Calculated properties

* HfSiO4 (I41/amd), vacancy of Hf next to interstitial H, charge -1, atom: Hf with 7 O at 1.97 to 2.22 Å, 3.6 Å from the defect: PBEsol ΔSCF on r²SCAN geometries (remark: such values missed their lab check, which had only other elements; the frozen core may make Hf's shifts 10 to 20% too large) Hf 4f BE shift vs. pristine crystal -0.47 eV